With PBEsol, we obtain for Zn substituting for Al in Ti2AlC MAX phase (P63/mmc) (25% Zn) a density of states within about 0.4 eV of the Fermi energy of 0.483 states/eV per atom. With PBEsol, we obtain for the (11-20) face of hexagonal NbZrN2 (P-6m2, hexagonal) (slab thickness = 4.6 Å) a density of states within about 0.2 eV of the Fermi energy of 0.780 states/eV per atom. With r²SCAN+D3(BJ), we obtain for a sheet of W4SSe7 (Cm) (2 layers) a cleaving energy of 0.47 J/m^2. Calculations on the (10-10) face of rhombohedral Nb2CN (R-3m, rhombohedral) (slab thickness = 4.5 Å) with PBE yield a computed electronic band gap of 0.00 eV. Calculations on the (1 0 0) face of orthorhombic NbPSe (Immm, orthorhombic) (slab thickness = 5.1 Å) with PBEsol yield an avg. NN distance rNN of 2.432 Å, a geometric slab thickness excluding atomic radii of 4.138 Å and a minimum atomic pair distance r_min of 2.193 Å. Calculations on rhombohedral YAl3O6 (R3, rhombohedral) with r²SCAN+rVV10 yield a V/N of 9.5 Å3/atom. With r²SCAN, we obtain for cubic InMo (Pm-3m, cubic) a V/N of 17.8 Å3/atom. With LDA, we obtain for a neutral vacant Se site in hexagonal ZrSSe (P-6m2, hexagonal) (supercell size: 24 atoms) a density of states within about 0.4 eV of the Fermi energy of 0.411 states/eV per atom. Calculations on the (1 1 0) face of tetragonal Na2HF (P4/mmm, tetragonal) (slab thickness = 9.4 Å) with PBEsol+D3(BJ) yield an IP of 4.36 eV. Calculations on the (110) surface of B2 NiAl (Pm-3m) (8.1 Å film) with PBEsol yield an avg. NN distance rNN of 2.431 Å, a geometric slab thickness excluding atomic radii of 6.223 Å and a minimum atomic pair distance r_min of 2.388 Å. Calculations on cation-ordered wurtzite Zn3WN4 with SevenNet-l3i5 (machine-learned potential) yield a V/N of 12.6 Å3/atom. Calculations on the (1 0 0) face of tetragonal strontium magnesium tungstate (I4/m, tetragonal) (slab thickness = 5.6 Å) with PBEsol yield an IP of 4.95 eV. Calculations on AgCuAl2 (Cm) with PBE yield a density of states within about 0.2 eV of the Fermi energy of 0.326 states/eV per atom and a mean Fermi velocity ⟨vF⟩ of 9.972 10⁵ m/s. With PBEsol, we obtain for rhombohedral Sc3In2GaN6 (R3, rhombohedral) (remark: doubtful) a hole effective mass mh* harmonically averaged over directions of 1.943 m₀. Calculations on Ge5Si2 (C2/m) with PBEsol yield an a of 13.15 Å, a cell length b of 3.971 Å, a cell parameter along the c axis of 11.89 Å and an angle β between the conventional lattice vectors a and c of 95.78 degrees. Calculations on a neutral C interstitial in MoSi2-type FeAl2 (I4/mmm, tetragonal) (27-site supercell, all Δμ = 0 relative to the elemental phases) with PBEsol yield a ΔEf of 2.47 eV.